First-principles data

third transition state in the aqueous cleavage of the Ge-Si bond of Ge(OSiH3)(SiH3)2-SiH3 (a cluster model of SiGe under its native oxide) by OH⁻, 3 further explicit waters, etchant at 1 mol/L, associative path; at this point: H transfer | B3LYP-D4/C-PCM | Ge-Si distance (bond to the leaving group) 4.060 Å | magnitude of the imaginary frequency 1130 cm-1
third transition state in the aqueous oxidation of the Ge-Si bond of GeHF2-SiH3 (a cluster model of SiGe) by HO2⁻, 3 further explicit waters, etchant at 1 mol/L, multistep oxidation; at this point: Ge-O forms and O-O breaks | B3LYP-D4/C-PCM | Ge-Si distance (bond to the leaving group) 4.563 Å | magnitude of the imaginary frequency 428 cm-1 | Ge-O distance (forming bond) 2.572 Å | angle between the forming bond and the bond to the leaving group 27 degrees
second intermediate in the aqueous oxidation of the Ge-Si bond of Ge(OSiH3)3-SiH3 (a cluster model of SiGe under its native oxide) by peracetic acid, 3 further explicit waters, etchant at 1 mol/L, multistep oxidation; at this point: with the bond broken and nothing in its place | B3LYP-D4/C-PCM | Ge-Si distance (bond to the leaving group) 5.214 Å
third transition state in the aqueous cleavage of the Ge-Si bond of GeH(SiH3)F-SiH3 (a cluster model of SiGe) by F⁻, 3 further explicit waters, etchant at 1 mol/L, associative path; at this point: H transfer | B3LYP-D4/C-PCM | Ge-Si distance (bond to the leaving group) 4.145 Å | magnitude of the imaginary frequency 1069 cm-1
the intermediate in the aqueous oxidation of the Ge-Si bond of GeF3-SiH3 (a cluster model of SiGe) by H2O2, 3 further explicit waters, etchant at 1 mol/L, multistep oxidation; at this point: with the bond broken and nothing in its place | B3LYP-D4/C-PCM | Ge-Si distance (bond to the leaving group) 5.913 Å
TS2 of the aqueous GeH(SiH3)F-SiH3 + H2O reaction (Ge–Si cleavage, cluster model of SiGe), 3 further explicit waters, in pure water, associative path; at this point: Ge-Si breaks and H transfer | B3LYP-D4/C-PCM | Ge-Si distance (bond to the leaving group) 3.512 Å | magnitude of the imaginary frequency 551 cm-1
first transition state in the aqueous oxidation of the Ge-Si bond of Ge(SiH3)2(OH)-SiH3 (a cluster model of SiGe) by HO2⁻, 3 further explicit waters, etchant at 1 mol/L, multistep oxidation; at this point: Si-O forms | B3LYP-D4/C-PCM | Ge-Si distance (bond to the leaving group) 2.402 Å | magnitude of the imaginary frequency 39 cm-1
first intermediate in the aqueous oxidation of the Ge-Si bond of GeH2(SiH3)-SiH3 (a cluster model of SiGe) by H2O2 with F⁻, 3 further explicit waters, etchant at 1 mol/L, its parts already together, multistep oxidation; at this point: with the bond whole | B3LYP-D4/C-PCM | Ge-Si distance (bond to the leaving group) 2.519 Å
intermediate in the aqueous oxidation of the Ge-Si bond of GeH(GeH3)2-SiH3 (a cluster model of SiGe) by H2O2, 3 further explicit waters, etchant at 1 mol/L, multistep oxidation; at this point: with the bond whole | B3LYP-D4/C-PCM | Ge-Si distance (bond to the leaving group) 2.415 Å
intermediate formed during Ge–Si scission of GeH(GeH3)(SiH3)-SiH3 (SiGe model cluster) by OH⁻ in water, 3 further explicit waters, etchant at 1 mol/L, direct path with no adduct; at this point: with the bond broken and a new group on the center | B3LYP-D4/C-PCM | Ge-Si distance (bond to the leaving group) 4.121 Å | Ge-O distance (new bond) 1.848 Å | angle between the new bond and the bond to the leaving group 51 degrees
first intermediate in the aqueous cleavage of the Ge-Si bond of Ge(SiH3)(OH)2-SiH3 (a cluster model of SiGe) by F⁻ with NH4⁺, 3 further explicit waters, etchant at 1 mol/L, its parts already together, associative path; at this point: adduct | B3LYP-D4/C-PCM | Ge-Si distance (bond to the leaving group) 2.393 Å | Ge-F distance (new bond) 2.194 Å | angle between the new bond and the bond to the leaving group 81 degrees
second saddle point along the reaction path for Ge–Si bond rupture by HCl in water-solvated Ge(SiH3)(OH)2-SiH3 (cluster model for SiGe), 3 further explicit waters, etchant at 1 mol/L, its parts already together, direct path with no adduct; at this point: 2 H transfers | B3LYP-D4/C-PCM | Ge-Si distance (bond to the leaving group) 4.115 Å | magnitude of the imaginary frequency 780 cm-1
second transition state (TS2) on the pathway in which HF2⁻ attacks Ge(OH)2F-SiH3 (a cluster representing SiGe) in water and breaks its Ge–Si bond, 3 further explicit waters, etchant at 1 mol/L, associative path; at this point: Ge-F forms and H transfer | B3LYP-D4/C-PCM | Ge-Si distance (bond to the leaving group) 2.383 Å | magnitude of the imaginary frequency 131 cm-1 | Ge-F distance (forming bond) 2.406 Å | angle between the forming bond and the bond to the leaving group 77 degrees
second intermediate in the aqueous oxidation of the Ge-Si bond of GeH(SiH3)(OH)-SiH3 (a cluster model of SiGe) by H2O2, 3 further explicit waters, etchant at 1 mol/L, multistep oxidation; at this point: with the bond broken and nothing in its place | B3LYP-D4/C-PCM | Ge-Si distance (bond to the leaving group) 4.395 Å
the second transition state in the aqueous cleavage of the Ge-Si bond of Ge(OH)3-SiH3 (a cluster model of SiGe) by F⁻, 3 further explicit waters, etchant at 1 mol/L, associative path; at this point: Ge-Si breaks | B3LYP-D4/C-PCM | Ge-Si distance (bond to the leaving group) 3.488 Å | magnitude of the imaginary frequency 119 cm-1
the intermediate in the aqueous oxidation of the Ge-Si bond of GeF3-SiH3 (a cluster model of SiGe) by peracetic acid, 3 further explicit waters, etchant at 1 mol/L, multistep oxidation; at this point: with the bond broken and nothing in its place | B3LYP-D4/C-PCM | Ge-Si distance (bond to the leaving group) 6.653 Å
the second transition state in the aqueous oxidation of the Ge-Si bond of GeH2(SiH3)-SiH3 (a cluster model of SiGe) by H2O2 with NH3, 3 further explicit waters, etchant at 1 mol/L, its parts already together, multistep oxidation; at this point: Ge-Si breaks | B3LYP-D4/C-PCM | Ge-Si distance (bond to the leaving group) 2.953 Å | magnitude of the imaginary frequency 66 cm-1
first intermediate in the aqueous oxidation of the Ge-Si bond of Ge(OH)2F-SiH3 (a cluster model of SiGe) by H2O2, 3 further explicit waters, etchant at 1 mol/L, multistep oxidation; at this point: with the bond whole | B3LYP-D4/C-PCM | Ge-Si distance (bond to the leaving group) 2.602 Å
first intermediate in the aqueous cleavage of the Ge-Si bond of Ge(SiH3)(OH)2-SiH3 (a cluster model of SiGe) by HF2⁻ with NH4⁺, 3 further explicit waters, etchant at 1 mol/L, its parts already together, associative path; at this point: adduct | B3LYP-D4/C-PCM | Ge-Si distance (bond to the leaving group) 2.390 Å | Ge-F distance (new bond) 2.290 Å | angle between the new bond and the bond to the leaving group 80 degrees
the second transition state in the aqueous cleavage of the Ge-Si bond of Ge(OSiH3)2(SiH3)-SiH3 (a cluster model of SiGe under its native oxide) by F⁻, 3 further explicit waters, etchant at 1 mol/L, associative path; at this point: Ge-O forms and Ge-Si breaks | B3LYP-D4/C-PCM | Ge-Si distance (bond to the leaving group) 3.324 Å | magnitude of the imaginary frequency 73 cm-1 | Ge-O distance (forming bond) 2.998 Å | angle between the forming bond and the bond to the leaving group 103 degrees
second intermediate in the aqueous oxidation of the Ge-Si bond of Ge(OSiH3)2(SiH3)-SiH3 (a cluster model of SiGe under its native oxide) by HO2⁻, 3 further explicit waters, etchant at 1 mol/L, multistep oxidation; at this point: with the bond broken and nothing in its place | B3LYP-D4/C-PCM | Ge-Si distance (bond to the leaving group) 5.279 Å
transition state in the aqueous oxidation of the Ge-Si bond of Ge(SiH3)(OH)2-SiH3 (a cluster model of SiGe) by H2O2, no further explicit waters, etchant at 1 mol/L, one-step oxidation; at this point: Ge-O forms, Si-O forms, Ge-Si breaks, O-O breaks and H transfer | B3LYP-D4/C-PCM | Ge-Si distance (bond to the leaving group) 2.581 Å | magnitude of the imaginary frequency 563 cm-1 | Ge-O distance (forming bond) 2.653 Å | angle between the forming bond and the bond to the leaving group 44 degrees
reaction intermediate for Ge–Si bond cleavage by F⁻ in Ge(GeH3)(SiH3)(OH)-SiH3 (SiGe cluster model) in aqueous solution, 3 further explicit waters, etchant at 1 mol/L, direct path with no adduct; at this point: with the bond broken and a new group on the center | B3LYP-D4/C-PCM | Ge-Si distance (bond to the leaving group) 3.664 Å | Ge-F distance (new bond) 1.847 Å | angle between the new bond and the bond to the leaving group 158 degrees
transition state in the aqueous cleavage of the Ge-Si bond of GeH2(SiH3)-SiH3 (a cluster model of SiGe) by H3PO4, 3 further explicit waters, etchant at 1 mol/L, direct path with no adduct; at this point: Ge-O forms, Ge-Si breaks and 3 H transfers | B3LYP-D4/C-PCM | Ge-Si distance (bond to the leaving group) 3.155 Å | magnitude of the imaginary frequency 548 cm-1 | Ge-O distance (forming bond) 1.966 Å | angle between the forming bond and the bond to the leaving group 173 degrees